With r²SCAN, we obtain for interstitial H in amorphous In2O3 (remark: a learned potential made the glass; probably too shallow; leaves out levels buried in the valence band) a standard deviation over sites of the filled Kohn-Sham level of H (charge -1) of 0.13 eV.
With harmonic transition-state theory on RPBE//rev-vdW-DF2, we obtain for HCN(a) → CN(a) + H(a) on the Al-terminated (100) face of RuAl (remark: the saddle has no imaginary mode on a rigid slab) a log10 of the forward rate constant in s⁻¹ (200 °C) of 4.9, a log10 of the forward rate constant in s⁻¹ (300 °C) of 6.5, a log10 of the forward rate constant in s⁻¹ (400 °C) of 7.7, a log10 of the backward rate constant in s⁻¹ (300 °C, per site at unit coverages) of 0.4 and a log10 of the reaction probability per collision from the gas (300 °C) of -4.2.
Calculations on the reaction O-H* + HfCp2Cl2 → O-Hf(C5H5)Cl2* + CpH (HfCp2Cl2 = dichlorobis(cyclopentadienyl)hafnium) at a full inhibitor layer of butanethiol (bound by BuSH + OH* → C4H9S* + H2O; 3.3 per nm²) on OH-terminated amorphous HfO2 (6.7 OH nm⁻²) (1.19 nm² slab cell, gas phase at 10 Pa) with transition-state theory on rev-vdW-DF2//r2SCAN+rVV10 (remark: not checked against measurements; a surface atom is drawn up, over an unknown barrier; from a constrained structure, not a true saddle; one patch of a glass that a learned potential made; with estimated vibrations) yield a log10 of the net rate per site in s⁻¹, ignoring competing reactions (150 °C) of -20.9, a log10 of the net rate per site in s⁻¹, ignoring competing reactions (250 °C) of -17.4 and a log10 of the net rate per site in s⁻¹, ignoring competing reactions (350 °C) of -14.9.
Calculations on Zr3Rh5 in Cmcm (r2SCAN structure, axes b < c < a) with r2SCAN + Boltzmann transport with a constant mean free path (remark: this method missed its lab check; the bands' parts of the mean Hall coefficient nearly cancel, so unequal scattering could change even its sign) yield an apparent carrier density from the size of the mean Hall coefficient at 295 K of 19.7 ×10²² cm⁻³ and a Hall mobility at 295 K per nm of mean free path of 0.124 cm²/(V s).
With optB88-vdW//rev-vdW-DF2, we obtain for the MoCl5* + B* → MoCl4* + BCl* step on the (110) surface of Mo (remark: this method puts whole depositions too far uphill) a reaction energy (each species adsorbed separately) of -0.73 eV.
Calculations on interstitial N paired with Ti substituting for Cu in copper in Fm-3m, #225 (108 atoms in the defect-free supercell) with PBEsol on rescaled r2SCAN geometries (remark: not checked against measurements; only an order of magnitude, with no vibrational entropy) yield a log10 of the equilibrium pairing constant (the pairs' concentration over the product of the lone atoms', all per host atom, in dilute solution at 100 °C) of 19.8 and a log10 of the equilibrium pairing constant (the pairs' concentration over the product of the lone atoms', all per host atom, in dilute solution at 400 °C) of 11.3.
Calculations on La on C's site in 4H-SiC in P63mc (on the 2b site with 4 Si neighbours at a mean 1.88 Å, with the pure elements as reservoirs) with HSE (remark: a hybrid suits this metal reservoir poorly; not checked against measurements) yield a formation energy with Fermi level in mid gap of 11.74 eV, a most stable charge with Fermi level in mid gap of 2 e, a formation energy with Fermi level at valence band top (charge +3) of 7.64 eV, a formation energy with Fermi level at valence band top (charge +2) of 8.60 eV, a formation energy with Fermi level at valence band top (charge +1) of 10.31 eV and a formation energy with Fermi level at valence band top (charge 0) of 12.27 eV.
Calculations on the C interstitial in monoclinic gallium sesquioxide (charge 0, on the O site with 3 Ga at 1.84 to 1.94 Å, atom: O with 1 C at 1.26 Å and 1 Ga at 1.92 Å, 1.3 Å from the defect) with r²SCAN yield a Bader charge of O (ground state) of -1.25 e and a change in the Bader charge of O (from the perfect crystal) of 0.05 e.